formula & symmetry & system & method & tensile surface stress averaged over directions [N/m] \\
\hline
MnCo2Ga3 & P4/mmm & (001) surface, ending in half a plane of Mn over Ga & DFT-r2SCAN & -0.5 \\